Formula	Space group	Case	Theory	Result
Mn₂Fe₅GaN₈	I4̄m2, tetragonal	double counting: following, bands: r2scan, kelvin: 600	r2SCAN+DMFT at 600 K, paramagnetic	DMFT spectral gap in the paramagnetic state 0.0 eV
Nb₂V₅MnSiB₄	Imm2, orthorhombic	no spin	r2SCAN	G 82.2 GPa; modulus of elasticity 220 GPa
BaMg₂Fe₂Cu₂P₄	I4mm, tetragonal	-	r2SCAN	E_form -0.6 eV per atom
SOCl₂	P2₁/c, monoclinic	-	HSE06+D3	mean atomic volume 25 A^3/atom
CrAl₁₅C₁₂	R3m, rhombohedral	-	PBEsol	E_form 0.0 eV per atom
TaMnAl	Cmcm	(001) surface	r2SCAN	surface energy per unit area 2.3 J/m2
ScTiSi	I4/mmm, tetragonal	-	r2SCAN	bulk modulus B0 102 GPa
BiCuTiO₄	Cc, monoclinic	-	r2SCAN+rVV10	density 7.20 g/cm3; ΔE vs. competing phases 38 meV per atom; E_coh 5.32 eV per atom
PdRu₂O₄	P2₁/c, monoclinic	-	r2SCAN	E_form -0.9 eV per atom
Al₂Ti₃O₅	P1, triclinic	-	r2SCAN+U	density 4.57 g/cm3; ΔE vs. competing phases 140 meV per atom; D(EF) 0.09 per eV per atom
Cs₃Li₂Al₃TiF₁₈	R3m, rhombohedral	-	r2SCAN	mean atomic volume 17 A^3/atom
Sc₂SeS₂	C2/m, monoclinic	-	r2SCAN+rVV10	density 3.53 g/cm3; ΔE vs. competing phases 4 meV per atom; E_coh 5.59 eV per atom
ScFeRh2Al2	P4/mmm	double counting: fixed, bands: r2scan, kelvin: 600	r2SCAN+DMFT at 600 K with a fixed double counting	magnetic-ion contribution to the states at the poorer edge of the DMFT gap (0 if there is no gap or a wide band sets it) 0.00 %
Sr₂NiPd₆	R3̄m, rhombohedral	j: 0.1, double counting: fixed, bands: r2scan, kelvin: 600	r2SCAN+DMFT at 600 K with J = 0.1 eV and a fixed double counting	magnetic-ion contribution to the states at the poorer edge of the DMFT gap (0 if there is no gap or a wide band sets it) 0.00 %
Ti₄O₄N	I4/m, tetragonal	-	r2SCAN	mean atomic volume 10 A^3/atom
K₂P₇I₁₁	P1, triclinic	-	r2SCAN+rVV10	E_form -0.3 eV per atom